1. Si3C [P3m1], (11-20) surface, 6.8 Å film: Tersoff (force field) E_surf 0.91 J/m^2
2. (0 1 0)-oriented CdMnZnTe3 surface [Imm2, #44], slab thickness = 4.4 Å: LDA (remark: doubtful: it includes the strain energy of another functional's geometry) E_surf 0.42 J/m^2
3. (11-20)-oriented ordered Ga0.5Al0.5P surface [P3m1, #156], slab thickness = 5.8 Å: revPBE+D3 (remark: doubtful: it includes the strain energy of another functional's geometry) E_surf 1.00 J/m^2
4. (0001)-oriented 4H hexagonal elemental silver surface, slab thickness = 16.4 Å: EAM (force field) E_surf 0.62 J/m^2 [experiment: Ag (Fm-3m): mean surface energy = 1.14 J/m² (crystal-vapour)]
5. (1 0 0)-oriented Cu2NI surface [C2, #5], slab thickness = 9.3 Å: RPBE E_surf 0.10 J/m^2
6. (10-10)-oriented WTiC2 surface [R-3m, #166], slab thickness = 5.3 Å: PBEsol (remark: doubtful: it includes the strain energy of another functional's geometry) E_surf 3.62 J/m^2
7. L11 PtCu [R-3m], (11-20) surface, 9.6 Å film: MEAM (force field) E_surf 1.95 J/m^2
8. (0 0 1)-oriented W2MoSi6 surface [C222, #21], slab thickness = 19.8 Å: PBE E_surf 2.01 J/m^2
9. (11-20)-oriented ThHg2 surface [P63/mmc, #194], slab thickness = 7.2 Å: r2SCAN E_surf 1.15 J/m^2
10. (11-20)-oriented Tl2VCS surface [P-6m2, #187], slab thickness = 6.9 Å: LDA (remark: doubtful: it includes the strain energy of another functional's geometry) E_surf 0.43 J/m^2
11. (0 1 0)-oriented α-bismuth(III) oxide surface [P21/c, #14], slab thickness = 16.2 Å: PBE+D4 (remark: doubtful: it includes the strain energy of another functional's geometry) E_surf 0.59 J/m^2
12. (10-10)-oriented VMoO2 surface [P-3m1, #164], slab thickness = 9.5 Å: PBE (remark: doubtful: the cells may differ in a second way, such as a distortion that only some of them made, so their differences needn't come from the stated change) E_surf -1.01 J/m^2